Q: What does HSE06 give for a v_Se⁰ center (6-fold site) in Ge₇SSe₂Te₄ (Cm) (42-atom cell, from the pure elements) (remark: doubtful: it includes the strain energy of another functional's geometry)?
A: The formation energy is 2.64 eV.

Task: estimate the PBEsol result for a neutral Ba vacancy (next to 4 Ba and 8 Sr) in Ba5Sr5Mg2 (C2/m) (36-atom cell, from the pure elements).
Answer: formation energy 1.01 eV